Simulation summary

When PRh₅Ti in P4/mmm is calculated with r2SCAN meta-GGA, the V/N is 14.0 Å^3/atom.
We ran r2SCAN meta-GGA on Cs₂F₇Hg₂Tl in I4/mmm and found that its V/N is 20.6 Å^3/atom.
We ran r2SCAN meta-GGA on Sr2Ge3Si in Fmmm and found that its V/N is 25.3 Å^3/atom.
We ran r2SCAN meta-GGA on B₄CY₂ in Immm and found that its V/N is 11.7 Å^3/atom.
When Ag₂Cs₂Se₄Zr in C222 is calculated with r²SCAN+rVV10, the V/N is 31.2 Å^3/atom.
When IrRh₂Se₆ in C2/m is calculated with r2SCAN meta-GGA, the V/N is 19.3 Å^3/atom.
When C₃₄H₂₈O₁₆ in P1̄ is calculated with r²SCAN+rVV10, the V/N is 9.2 Å^3/atom.
We ran r2SCAN meta-GGA on Ti4NbGe3 in I4/mcm and found that its V/N is 16.1 Å^3/atom.
When MgSnSb in P21/m is calculated with r²SCAN+rVV10, the V/N is 27.2 Å^3/atom.
We ran r²SCAN+rVV10 on Zn2PdCl6 in C2/c and found that its V/N is 23.6 Å^3/atom.
We ran r2SCAN meta-GGA on LaMg₂Zn₂ in I4/mmm and found that its V/N is 23.0 Å^3/atom.
We ran r2SCAN meta-GGA on Cu6Zn2Ge in P-1 and found that its V/N is 12.3 Å^3/atom.
We ran r2SCAN meta-GGA on Cu8In3Sn in R3m and found that its V/N is 14.8 Å^3/atom.
When Ra2CeIrO6 in Fm-3m is calculated with r2SCAN meta-GGA, the V/N is 15.4 Å^3/atom.
When CoInTi₂ in C2/m is calculated with r2SCAN meta-GGA, the V/N is 16.7 Å^3/atom.
We ran r2SCAN meta-GGA on InLi₂ in Cmcm and found that its V/N is 18.6 Å^3/atom.
We ran r²SCAN+rVV10 on AlH₆I₃N₂ in C2/m and found that its V/N is 17.1 Å^3/atom.
When AsLa₄PS₂ in P2/m is calculated with r²SCAN+rVV10, the V/N is 26.9 Å^3/atom.
We ran r2SCAN meta-GGA on LaNi₄Zn in Cmmm and found that its V/N is 14.5 Å^3/atom.
We ran r2SCAN meta-GGA on LaO₆Se₂ in C2/c and found that its V/N is 15.4 Å^3/atom.
When LiBC2O4F2 in Cmcm is calculated with r2SCAN meta-GGA, the V/N is 11.3 Å^3/atom.
When Cu₂Ga₂MgSr in P3̄m1 is calculated with r2SCAN meta-GGA, the V/N is 19.5 Å^3/atom.
When Ca2CuAuAs2 in P-6m2 is calculated with r2SCAN meta-GGA, the V/N is 21.3 Å^3/atom.
When Gd4OsBr4 in C2/c is calculated with r²SCAN+rVV10, the V/N is 29.0 Å^3/atom.